Calculated properties

formula  system  functional  bond length from Zn to ammonia [Å]
Zn(NH3)6²⁺ (aq)  octahedral, singlet  B3LYP-D4/C-PCM with no outer waters  2.219